DFT results

orthorhombic Na3SbS2Se2 in Fmm2, #42; HSE06 hybrid DFT; calculated band gap Eg: 2.56 eV
YbAgRuSi2 in F222; r2SCAN meta-GGA (remark: doubtful); mass density: 8.516 g/cm^3; average nearest-neighbor distance: 2.560 angstrom
cubic lanthanum gallium carbide (La3GaC) in Pm-3m, #221; optPBE-vdW; electronic density of states near the Fermi level (within about 0.2 eV): 0.777 states/eV per atom; GH: 34.78 GPa; Hill Young's modulus EH: 86.54 GPa; single-crystal elastic constant C11: 111.3 GPa; single-crystal elastic constant C12: 28.88 GPa; single-crystal elastic constant C44: 31.06 GPa
orthorhombic ordered Ta0.5Nb0.5N in Pmc2_1, #26; HSE06 hybrid DFT; calculated band gap Eg: 0.00 eV
tetragonal calcium rhodium nickel silicide (CaRhNiSi2) in I-4m2, #119; HISS; electronic density of states near the Fermi level (within about 0.2 eV): 0.407 states/eV per atom
MgZn2O3 in P31m; DFT (PBEsol) (remark: without LO-TO splitting); highest phonon wavenumber at q = 0 (without LO–TO splitting): 550 cm⁻¹
AuGaS2 in R-3m, on the lattice of AuAlS2; r2SCAN meta-GGA; average nearest-neighbor distance: 2.310 angstrom; average nearest-neighbor distance at the 6-coordinate Ga site: 2.418 angstrom
hexagonal intermetallic PtSn in P6_3/mmc, #194, keeping the TiSn lattice; r2SCAN meta-GGA; electronic density of states near the Fermi level (within about 0.2 eV): 0.377 states/eV per atom; avg. Fermi velocity vF: 9.589 10⁵ m/s
trigonal Hg3Cd3SeTe5 in P3m1, #156; vdW-DF2; E_form: -0.21 eV per atom
tetragonal strontium lanthanum silver fluoride (Sr2LaAgF8) in I4/mmm, #139, keeping the Ca2LaAgF8 lattice; RS-DDH; calculated band gap Eg: 7.81 eV
MgCdZn2Te4 in I-42m; r2SCAN meta-GGA (remark: without LO-TO splitting); highest phonon wavenumber at q = 0 (without LO–TO splitting): 267 cm⁻¹
monoclinic Tl3InP2Bi2 in C2, #5; r2SCAN meta-GGA; atomic volume: 33.2 Å^3/atom
CdPb3S3Se in Pmmm; r2SCAN meta-GGA; lowest zone-center optical phonon frequency (negative if imaginary): -29.62 cm⁻¹
KNa2P in Pmmn; WC (remark: without LO-TO splitting); highest phonon wavenumber at q = 0 (without LO–TO splitting): 232 cm⁻¹
trigonal sodium cadmium telluride (Na2CdTe2) in P3m1, #156; PET-OMAD-S (machine-learned potential) (remark: without LO-TO splitting); highest phonon wavenumber at q = 0 (without LO–TO splitting): 210 cm⁻¹
monoclinic intermetallic ZrAu2CuZn2 in C2/m, #12; HSE06 hybrid DFT; atomic volume: 16.7 Å^3/atom